Computed values

Compound, Space group, System, Theory, Surface formation energy [J m-2]
SrAl2O4 (strontium monoaluminate), "P2_1, monoclinic", (011)-oriented surface, r²SCAN, 1.5
half-Heusler MgPtSb, F-43m, (110) surface, r²SCAN, 1.0
ordered CaTe0.75S0.25, "R3m, rhombohedral", (11-20)-oriented surface, r²SCAN, 0.4
tetragonal scheelite bismuth vanadium tetraoxide, -, (101)-oriented surface, r²SCAN+rVV10, 0.6